## BaAgPb₂F₈ (P1̄, No. 2)
r2SCAN results
theoretical direct band gap: 1.22 eV
theoretical electronic band gap Eg with SOC included: 1.17 eV